[PBEsol+D3(BJ)] Cd2SCl2 [P-3m1]: calculated smallest direct gap = 1.876 eV
[HSE06 hybrid DFT] AlHg2CuSe4 [No. 121]: heat of formation = -0.6 eV atom⁻¹